Simulation summary

formula	space group	system	method	result	measured
RuOsGa2Al2	P4mm	-	r2SCAN	rigidity modulus 137 GPa; E 332 GPa	-
HfVSi	P4/nmm	-	r2SCAN	crystal density 9.00 g/cm^3; signed distance to the hull of all other phases (positive above) -85 meV/atom; cohesive energy Ec 6.02 eV/atom; DOS at the Fermi level 0.39 per eV per atom	-
TlF (thallium monofluoride)	P4/nmm	-	r2SCAN+rVV10	crystal density 9.07 g/cm^3; signed distance to the hull of all other phases (positive above) -239 meV/atom; cohesive energy Ec 3.48 eV/atom	TlF (Pbcm): cohesive energy 582 kJ/mol (heats of formation); TlF (orthorhombic, Pbcm): density 8.36 g/cm³
LiZnGa	P6_3/mmc	-	r2SCAN	rigidity modulus 31 GPa; E 77 GPa	-
GdCuO2	P6_3/mmc	-	r2SCAN	magnetic moment 0.00 Bohr magnetons per atom	-
Ba5Nb4O15	P-3m1	-	r2SCAN	magnetic moment 0.00 Bohr magnetons per atom	-
ZrW3O8	P3m1	-	r2SCAN+U	formation energy from the elements -2.37 eV/atom	-
ScZr2N3	Pnnm	-	r2SCAN	atomic volume 11.8 Å³/atom	-
As4S6 (arsenic sesquisulfide)	Fd-3m	-	r2SCAN+rVV10	crystal density 2.56 g/cm^3; cohesive energy Ec 3.14 eV/atom	As4S6 (phase not stated): density 3.5 g/cm³, cohesive energy 3.32 eV per atom (heats of formation)
Ca7Nb8O24	Pm	wavelength: 633, thickness: 10	r2SCAN, from the optical spectrum	intraband plasma energy ħω_p 3.66 eV	-
LiSrS	P4/nmm	-	r2SCAN	polarization-dependent reflectance difference (633 nm) 14 points; red-green coordinate a* minus yellow-blue coordinate b* -5.0	-
Y4In2O9	Cmc2_1	-	HSE06	formation energy from the elements -2.99 eV/atom	-
AuScO2	R-3m	wavelength: 193	HSE06 with independent particles	α at 193 nm based on the HSE06 electronic structure 51.50 per μm; HSE06 high-frequency dielectric constant in the independent-particle approximation 5.63; Abbe number νd calculated with HSE06 bands 8.8	-
CsKI2	P4/mmm	gap: G0W0	G₀W₀@r2SCAN	theoretical G0W0 direct quasiparticle gap 6.29 eV	-
TiSi2O6	C2/c	-	r2SCAN	r2SCAN Boltzmann-transport lattice thermal conductivity κl along the best-conducting direction at 300 K 14.14 W m⁻¹ K⁻¹	-
CoV2O6 (cobalt(II) metavanadate)	Pbcn	-	r2SCAN+U	formation energy from the elements -2.12 eV/atom	-